Crystal  Symmetry  System  Functional  Calculated width of the largest electronic gap close to E_F [eV]  Calculated energy separation between the highest filled and lowest empty states [eV]
HfSnPtS6  P3m1  Ti substituting for Sn, 1 in 4  HSE06+D3  0.944  0.944